Calculated properties

Rb₃KCd₂H₈ (P3̄m1, no. 164) by r²SCAN shifted to the HSE06 gap -> refractive index in the long-wavelength limit 1.70, electronic dielectric constant 2.89, real refractive index (589 nm) 1.74, optical birefringence (λ → ∞) 0.010, optical birefringence at 589 nm 0.011, Abbe number (νd) 22
Co₅PtAl₆ (Cmmm, no. 65) by r2SCAN -> total magnetic moment per atom 0.01 μ_B/atom
CuMg₅Cl₁₂ (C2/m, no. 12) by r²SCAN+rVV10 -> saturation magnetization 0.030 T
Cs₅P₂I₂ (Cmce, no. 64) by r²SCAN+rVV10 -> average Cs Bader charge 0.74 e, average P Bader charge -1.04 e, average I Bader charge -0.80 e